Simulation summary

Ag6AlMg in P4/mmm, No. 123 by GAM => N(E) within ~0.4 eV of EF 0.280 states/eV per atom
Ta2WV3C6 in P-1 by LDA => N(E) within ~0.4 eV of EF 0.469 states/eV per atom
Fe3GaSi2 in P6/mmm, No. 191, Co incorporated on the Fe sublattice, 5.56% Co-doped by HSE06 => N(E) within ~0.4 eV of EF 0.231 states/eV per atom, spin polarization ratio near the Fermi energy -26.72 %, total magnetic moment per cell 36.26 μ_B, largest local magnetic moment (spin contribution) 2.419 μ_B
GaPt2Ti in Pmmn, No. 59, Al incorporated on the Ga sublattice, 1-in-8 replacement by r²SCAN => N(E) within ~0.4 eV of EF 0.529 states/eV per atom